Simulation summary

Within revTPSS, Ga2Ta5Si (I4/mcm) is found to have a ΔH_f of -0.46 eV per atom.

Within r2SCAN+rVV10, Cd5Au3Sr2 (Cmc21) is found to have a ΔH_f of -0.46 eV per atom.

Within r²SCAN, lead metaantimonate (Pnma) (spin-paired calculation) is found to have a ΔH_f of -1.51 eV per atom.

Within r²SCAN, Co2NpGe2 (I4/mmm) is found to have a ΔH_f of -0.45 eV per atom.

Bi4Cu4W7TeO32 (P1) was studied in HSE06, where its ΔH_f equals -1.62 eV per atom.

Within r2SCAN+rVV10, Rh3YB2 (P6/mmm) is found to have a ΔH_f of -0.77 eV per atom.

LiRu2B2 (Cmmm) was studied in r²SCAN, where its ΔH_f equals -0.23 eV per atom.

Within r2SCAN+rVV10, ScVSi (P4/nmm) is found to have a ΔH_f of -0.69 eV per atom.

Co3Te8 (R-3) was studied in r²SCAN, where its ΔH_f equals -0.10 eV per atom.

Within r²SCAN, Ni2MgSi2 (Cmcm) is found to have a ΔH_f of -0.40 eV per atom.

Within r2SCAN+rVV10, Cu3Pd4Sb (Pmma) is found to have a ΔH_f of -0.25 eV per atom.

Tl2SnAs2S6 (P-3) was studied in r2SCAN+rVV10, where its ΔH_f equals -0.40 eV per atom.

Ga4ZnAs4S (R3m) was studied in r2SCAN+rVV10, where its ΔH_f equals -0.52 eV per atom.

MnNbB3 (Cmcm) (spin-paired calculation) was studied in r²SCAN, where its ΔH_f equals -0.54 eV per atom.

InSbTe4 (Cmc21) was studied in r2SCAN+rVV10, where its ΔH_f equals -0.12 eV per atom.

Within r²SCAN, Zr3AsO (Cmcm) is found to have a ΔH_f of -1.74 eV per atom.

BaGe2P2 (P42mc) was studied in r2SCAN+rVV10, where its ΔH_f equals -0.64 eV per atom.

Within r2SCAN+rVV10, Mg2SeS (P-4m2) is found to have a ΔH_f of -1.54 eV per atom.

In2Te5 (Cmcm) (no spin) was studied in r2SCAN+rVV10, where its ΔH_f equals -0.14 eV per atom. In experiments on In2Te5 (phase not stated), the formation enthalpy is -0.2596 eV/atom (298.15 K).

Ti3Pb4TeO13 (R3m) was studied in r²SCAN, where its ΔH_f equals -2.18 eV per atom.

inverse spinel dizinc stannate (P4122) was studied in r²SCAN, where its ΔH_f equals -1.73 eV per atom.

Zr2Ti3Ge5O15 (Pmm2) was studied in r²SCAN, where its ΔH_f equals -2.34 eV per atom.

Ti6PtSb (Pm-3) was studied in r²SCAN, where its ΔH_f equals -0.56 eV per atom.

Within r²SCAN, Zn2Cu9Sr (I41/amd) is found to have a ΔH_f of -0.06 eV per atom.

Within HSE06, CdCu2GeSe3S (Cm) is found to have a ΔH_f of -0.48 eV per atom.

VRu4Si3 (P4/mmm) was studied in r²SCAN, where its ΔH_f equals -0.64 eV per atom.

Within HSE06, In6TeO12 (R-3) is found to have a ΔH_f of -1.51 eV per atom.

Within r²SCAN, GaCo2Fe8 (C2/m) is found to have a ΔH_f of -0.09 eV per atom.

Within r2SCAN+U+rVV10, Na2Ni3O5 (P-1) is found to have a ΔH_f of -1.29 eV per atom.

Mn2C (Pnnm) was studied in r²SCAN, where its ΔH_f equals -0.08 eV per atom.

Within PBE0, BaCa7Mg4O12 (P3m1) is found to have a ΔH_f of -2.77 eV per atom.

CdInGeAs3 (Cm) was studied in r2SCAN+rVV10, where its ΔH_f equals -0.18 eV per atom.